First-principles data

When a neutral Mo_Ta center in Mo1 Nb1 P3 Ta1 (Amm2) (30-atom supercell, elemental reference states) is calculated with r2SCAN, the E$_f$ is 0.75 eV.
When a neutral Mn-on-P antisite in MnVP2O8F2 (P-1) (28-atom cell, from the pure elements) is calculated with r2SCAN+rVV10, the E$_f$ is 3.51 eV.